Calculated properties

When Pb substituting for In (site 1 of 8) in In4P3Sb (P1) (1 in 16) is calculated with DFT-PBEsol (remark: doubtful: the moment doesn't fit the electron count, so bands are partly filled on this k-mesh), the total magnetic moment per cell is 0.630 Bohr magnetons and the maximum spin magnetic moment on a single atom is 0.091 Bohr magnetons.